[PET-MAD-S 1.6+D3(BJ) (machine-learned potential)] ordered GaTe0.25Se0.5S0.25 in P3m1: lowest optical phonon at the zone centre (negative if imaginary) = 19.13 cm⁻¹
[DFT-LDA] ordered Si0.5Ge0.5 in Pmma, +2.4% biaxial strain in the (100) plane: lowest optical phonon at the zone centre (negative if imaginary) = 100.7 cm⁻¹
[GFN1-xTB (tight binding)] Ag6ZnCl8 in Fm-3m: lowest optical phonon at the zone centre (negative if imaginary) = 23.28 cm⁻¹
[MACE-MPA-0 (machine-learned potential)] TiNb3C3Si in P3m1: lowest optical phonon at the zone centre (negative if imaginary) = 55.77 cm⁻¹
[DFT (PBEsol)] tetragonal RuTa: lowest optical phonon at the zone centre (negative if imaginary) = 140.1 cm⁻¹
[DFT (PBE)] ordered Ba0.5Sr0.5TiO3 in P4/mmm, -1.5% uniaxial strain along [001]: lowest optical phonon at the zone centre (negative if imaginary) = -196.2 cm⁻¹, mean electronic relative permittivity = 6.528, long-wavelength refractive index (mean over directions) = 2.555 [expt.: Ba0.5Sr0.5TiO3 (alloy, Pm-3m): electronic permittivity 5.37 (298 K, square of refractive index, film deposited at 0% OMR, refractive index squared), refractive index 1.97 (film, at 800 nm)]
[r2SCAN meta-GGA] Sc3C2Br in P-3m1, on the lattice of Sc3C2Cl: lowest optical phonon at the zone centre (negative if imaginary) = 101.9 cm⁻¹
[PET-OMAD-S+D3(BJ) (machine-learned potential)] ordered RbSn0.5Ge0.5Br3 in P4/mmm: lowest optical phonon at the zone centre (negative if imaginary) = -44.59 cm⁻¹
[r2SCAN meta-GGA] wurtzite HgTe, +2.4% biaxial strain in the (11-20) plane: lowest optical phonon at the zone centre (negative if imaginary) = 21.25 cm⁻¹
[SevenNet-0+D3(BJ) (machine-learned potential)] ordered Mg0.5Zn0.5Rh2O4 in F-43m: lowest optical phonon at the zone centre (negative if imaginary) = 87.11 cm⁻¹
[EAM (force field)] AlW7 in P2/m: lowest optical phonon at the zone centre (negative if imaginary) = 84.40 cm⁻¹
[DFT (PBE)] HgNi2Si in P4/mmm, at 12 GPa: lowest optical phonon at the zone centre (negative if imaginary) = 84.35 cm⁻¹
[DFT (PBE)] ordered Ga0.6Al0.4As0.6Sb0.4 in I-4m2, at 1.5 GPa: lowest optical phonon at the zone centre (negative if imaginary) = 48.58 cm⁻¹
[MACE-MPA-0 (machine-learned potential)] NaRbSe in Cmcm: lowest optical phonon at the zone centre (negative if imaginary) = -51.26 cm⁻¹
[r²SCAN+rVV10] HgCdMgTe3 in P3m1: lowest optical phonon at the zone centre (negative if imaginary) = 20.78 cm⁻¹
[MACE-MPA-0 (machine-learned potential)] CdSiNSb in P3m1, +0.75% uniaxial strain along [1-100]: lowest optical phonon at the zone centre (negative if imaginary) = 65.91 cm⁻¹